| crystal | system | method | remark | result |
|---|---|---|---|---|
| low-cristobalite SiO2(101) carrying 4.9 single (Q³) SiOH groups per 100 Å² | reaction O-H* + ZrBr4 → O-ZrBr3* + HBr (first ligand exchange), 1.63 nm² cell | transition-state theory on HSE06-D3(BJ)//r2SCAN+rVV10 | r2SCAN+rVV10 missed its lab check on barriers | log10(r/s⁻¹) per free site from the gas at 1 Torr and 300 °C 4.0; log10(r/s⁻¹) per free site from the gas at 1 Torr and 400 °C 3.3; log10 k for the surface reaction of the adsorbed reactant (k in s⁻¹, 100 °C) 4.1; log10 k for the surface reaction of the adsorbed reactant (k in s⁻¹, 200 °C) 5.9; log10 k for the surface reaction of the adsorbed reactant (k in s⁻¹, 300 °C) 7.1; log10 k for the surface reaction of the adsorbed reactant (k in s⁻¹, 400 °C) 7.9 |
| hydroxylated m-HfO2(-111) (2.3 terminal OH nm⁻², 2.3 bridging OH nm⁻²) | reaction O-H* + SiMeCl3 → O-SiMeCl2* + HCl (first ligand exchange), 1.31 nm² cell | transition-state theory on HSE06-D3(BJ)//r2SCAN+rVV10 | r2SCAN+rVV10 missed its lab check on barriers; a lower path may exist | log10(r/s⁻¹) per free site from the gas at 1 Torr and 300 °C 2.6; log10(r/s⁻¹) per free site from the gas at 1 Torr and 400 °C 2.3; base-10 logarithm of the first-order rate constant in s⁻¹ from the initial state at 100 °C 3.8; base-10 logarithm of the first-order rate constant in s⁻¹ from the initial state at 200 °C 5.6; base-10 logarithm of the first-order rate constant in s⁻¹ from the initial state at 300 °C 6.8; base-10 logarithm of the first-order rate constant in s⁻¹ from the initial state at 400 °C 7.6 |